Computed values

r²SCAN ΔSCF on r²SCAN+rVV10 geometries predicts that a surface O atom (bonded to 3 Al; accepting an H bond from O; 2.4 Å below the adsorbate-free surface's top heavy atom) beside reacted SiMe3Cl (split into C3H9Si (on O) and Cl (on Al)) on hydroxylated α-Al₂O₃(0001) substrate with 5.1 × 10¹⁴ terminal and 5.1 × 10¹⁴ bridging OH groups per cm² (θ = 0.73 nm⁻²) (remark: its lab check passed, but had no case like this; other products may be lower) has a core-level O 1s binding energy (from the vacuum level of the adsorbate-free surface, calibrated to one measured line) of 536.36 eV, a core-level O 1s binding-energy shift (relative to the substrate's own line) of -0.16 eV, an initial-state part of the O 1s shift (relative to the substrate's own line) of -0.33 eV and a final-state (screening) part of the O 1s shift (relative to the substrate's own line) of 0.17 eV.